crystal, symmetry, system, experimental value, method, result
L12 Pd3Au, -, -, -, r²SCAN, volume 15.6 Å³ per atom
Li2MgCl4, #166, -, -, "a learned potential, on a structure that the potential relaxed and DFT didn't", "MLIP-relaxed volume (no DFT relaxation) 20.85 Å³ per atom; MLIP formation energy (MLIP-relaxed structure, no DFT relaxation) -2.116 eV atom⁻¹; machine-learned force field energy above the hull of competing phases (MLFF-optimised geometry, not optimised by DFT) 60 meV atom⁻¹"
NaZn4N3, R-3m, -, -, r2SCANh, calculated lowest direct bandgap 0.52 eV; crystal density 5.64 g/cm3
ytterbium dibromide (YbBr2), #60, temperature: 300, -, "Boltzmann equation in PET-OMat, on a structure that the potential relaxed and DFT didn't", "ratio of coherences' conductivity κ_C to total lattice thermal conductivity at room temperature (Boltzmann equation, machine-learned force field) 32 %; relative weight of the four-phonon channel in the scattering of phonons that carry heat, from MLIP-based Boltzmann transport at room temperature 13 %; κ-weighted median phonon MFP (MLIP, BTE, 300 K) 3.1 nm"
Sc2HfZrSb2, #115, -, -, r²SCAN, E_form -0.80 eV atom⁻¹
lead(II) metavanadate (PbV2O6), #147, -, -, r²SCAN, energy relative to competing phases 1 meV atom⁻¹
MgZnO2, #26, -, -, "a calculation of effective masses (r2SCAN on HSE06's structure, without spin-orbit coupling)", lowest hole effective mass in any crystal direction 1.29 mₑ; m_h* along the heaviest direction 18.84 mₑ; separation ΔE between the top valence band and the next lower band at the hole band edge 0.03 eV; minimum energy separation to the next conduction band for states near the CBM 3.95 eV; smallest separation ΔE_min to the next band for near-edge hole states 0.01 eV
defect chalcopyrite cadmium selenogallate, -, -, electronic permittivity = 6.7 (in the basal plane), r²SCAN, high-frequency dielectric constant ε_∞ 6.64